First-principles data

At the r²SCAN+rVV10 level, tetragonal (P42/nmc) HfO2:La with La at a cation-site fraction of 18.8% and compensating V_O at an O-site fraction of 4.69% (relaxed lattice parameters and positions (zero stress), one Hf26La6O61 SQS, no configurational averaging) (remark: the tetragonal cell is distorted, and is tetragonal only on average) shows an effective coordination number of La of 7.5, a mean bond distance of La to its bonded neighbours of 2.446 Å, an effective coordination number of Hf of 6.5, a mean bond distance of Hf to its bonded neighbours of 2.132 Å, an effective coordination number of O of 3.3 and a mean bond distance of O to its bonded neighbours of 2.159 Å.